First-principles data

AgCuPtO4 (space group C2/m), at 300 K | r2SCAN | median free path (heat carriers) 29 nm | median speed (heat carriers) 2.2 km/s | median lifetime (heat carriers) 12 ps
Nd3CuSiS7 (space group P6_3, No. 173), at 300 K | r2SCAN | median free path (heat carriers) 45 nm | median speed (heat carriers) 2.6 km/s | median lifetime (heat carriers) 18 ps
C2H6MnO6P2 (space group P-1, No. 2), at 300 K | r²SCAN+rVV10 | median free path (heat carriers) 21 nm | median speed (heat carriers) 2.9 km/s | median lifetime (heat carriers) 5.3 ps
4H-BaSrMn2O6, at 600 K | r²SCAN+U | median free path (heat carriers) 3.4 nm | median speed (heat carriers) 2.9 km/s | median lifetime (heat carriers) 1.4 ps
Mg8B5N10I (space group Imma, No. 74), at 300 K | r2SCAN | median free path (heat carriers) 35 nm | median speed (heat carriers) 2.5 km/s | median lifetime (heat carriers) 12 ps
CuFeF6 (space group R-3, No. 148), at 600 K | r²SCAN+U | median free path (heat carriers) 7.6 nm | median speed (heat carriers) 3.1 km/s | median lifetime (heat carriers) 2.4 ps
SrBiO2Br (space group Cmcm, No. 63), at 300 K | r2SCAN | median free path (heat carriers) 16 nm | median speed (heat carriers) 1.9 km/s | median lifetime (heat carriers) 9.1 ps
Eu3(BO3)2 (space group C2/c, No. 15), at 300 K | r2SCAN | median free path (heat carriers) 29 nm | median speed (heat carriers) 2.1 km/s | median lifetime (heat carriers) 11 ps